Calculated properties

DFT-r2SCAN predicts that the (100) surface plane of Ta<sub>3</sub>P (tantalum phosphide) (space group P4<sub>2</sub>/n, #86) (top layer TaP, then Ta) has a vacuum work function of 3.8 eV.